At the optB88-vdW//r²SCAN+rVV10 level, TiBr4 adsorbed on amorphous SiO2 with 4.1 OH per nm² (1.45 nm² cell) (remark: not checked against measurements; one patch of a glass that a learned potential made; the reference surface relaxed to a lower form; the slab has a lower form) shows a molecular adsorption energy (negative if bound) of -0.76 eV.
At the r²SCAN+rVV10 level, (cyclopentadienyl)tris(dimethylamido)hafnium adsorbed on a full inhibitor layer of benzenethiol (bound by PhSH + NH2* → C6H5S* + NH3; 3.4 per nm²) on amorphous Si3N4 surface with 4.3 NH2 nm⁻² and 4.3 NH nm⁻² (1.16 nm² of surface per supercell) (remark: not checked against measurements; one patch of a glass that a learned potential made; the slab has a lower form) shows a molecular adsorption energy (negative if bound) of -0.73 eV.
At the rev-vdW-DF2//r²SCAN+rVV10 level, Mo(CO)6 adsorbed on a full inhibitor layer of 1-hexyne (bound by BuCCH → C6H9* + ½ H2; 5.4 per nm²), less one molecule per cell, on bare W(110) (1.48 nm² cell) (remark: not checked against measurements; its electronic state is in doubt) shows a molecular adsorption energy (negative if bound) of -0.34 eV.